Computed values

Si(100)-(2×1) surface with one NH₂ and one H per dimer (all NH₂ on the same side of the dimer row), etch step (*Si)2(*SiH)Si(NH2) + HCl(g) → (*Si)2(*SiH)SiCl + NH3(g) (HCl replacing NH2), 1.18 nm² supercell by HSE06-D3(BJ)//r2SCAN+rVV10 with a CCSD(T) cluster correction (remark: r2SCAN+rVV10 missed its lab check on barriers; a higher saddle may lie on the way; the saddle covers only a later part of the step; the saddle covers only part of the step) -> reverse activation energy relative to the adsorbed products 0.53 eV
germanium (100) surface in the 2×1 reconstruction with one chlorine atom at each end of every dimer, etch step (*Ge)2GeCl2 + H2O(g) → (*Ge)GeCl2(OH) + *GeH (H2O breaking the Ge-Ge back bond; once the site has reacted with 1 Cl2), 1.28 nm² supercell by rev-vdW-DF2//r2SCAN+rVV10 (remark: r2SCAN+rVV10 missed its lab check on barriers; a higher saddle may lie on the way; includes the strain of a crowded layer; the saddle covers only a later part of the step; the saddle covers only part of the step) -> E_a,rev 0.61 eV
OH-terminated α-cristobalite SiO₂(101) with 4.9 OH nm⁻² as single silanols, reaction O-Ta(NMe2)4* + N2H4 → O-Ta(NMe2)3(NHNH2)* + HNMe2 (co-reactant's ligand exchange; following O-H* + Ta(NMe2)5 → O-Ta(NMe2)4* + HNMe2; the grafted Ta is bonded to one O of the surface), 1.63 nm² surface cell by HSE06-D3(BJ)//r2SCAN+rVV10 with a ωB97M-V cluster correction (remark: r2SCAN+rVV10 missed its lab check on barriers; a barrierless path may exist; a higher saddle may lie on the way; the saddle covers only a later part of the step; the saddle covers only part of the step) -> reverse activation energy relative to the adsorbed products 0.16 eV
C₃≡Si• centre near the nitrided SiO₂/4H-SiC interfaces on the polar faces, 0.7 Å into the 4H-SiC from interface 1, the Si face, (0001), of 4H-SiC against nitrided SiO2, total charge 0, reaction: Si-H + HCl → Si-Cl + H2 by HSE06 (remark: one path at one site in one model; the products have a lower arrangement; not checked against measurements) -> E_a,rev 1.26 eV, reaction energy, ΔE -0.10 eV
H-covered GaN(0001) with a 2×2 N-adatom reconstruction, reaction SiH2Cl2(g) + H* → SiH2Cl* + HCl(g) (exchange with a surface group; the molecule's Cl atom bonds to the surface group's H atom, and the rest of the molecule stays on the surface) at a surface N adatom, surface cell area 1.05 nm² by ωB97M-V//r2SCAN+rVV10 (remark: not checked against measurements; a higher saddle may lie on the way; the saddle covers only a later part of the step; the saddle covers only part of the step; the saddle may be that of another motion) -> reverse activation energy from the adsorbed products -0.05 eV